Simulation summary

In5GaN5Sb in P3m1 by PBEsol → density of states within about 0.4 eV of the Fermi level 0.126 states/eV per atom